First-principles data

Calculations on trigonal CdAs2O6 (cadmium metaarsenate) in P-31m, trigonal (+0.75% strain applied along the [0001] axis) with PET-OMAD-S (machine-learned potential) yield an average lattice thermal conductivity at 300 K of 9.155 W/m-K, a κ_L perpendicular to c at 300 K of 11.25 W/m-K, a phonon thermal conductivity along the c-axis at 300 K of 4.970 W/m-K and a direction-averaged lattice contribution to the thermal conductivity at 300 K with every element isotopically pure of 9.264 W/m-K.